DFT results

crystal; case; theory; remark; EB(Zr 3d5/2) (adsorbate-free surface E_vac = 0, calibrated to one experimental line) [eV]
clean m-ZrO2(-111); "surface Zr atom (bonded to 6 O, and to Si of the adsorbate; 1.1 Å below the adsorbate-free surface's top heavy atom) beside the adsorbed product of the step SiCl3* → SiCl2* + Cl* (earlier: Si2Cl6 dissociates at its bond to SiCl3; SiCl3 = trichlorosilyl), adsorbed at a surface density of 0.75 × 10¹⁴ per cm²"; r2SCAN ΔSCF on r2SCAN+rVV10 geometries; "its lab check passed, but had no case like this; its calibration, in a metal, may not carry over; the product may have lower forms; less sure for a transition metal in a compound"; 186.27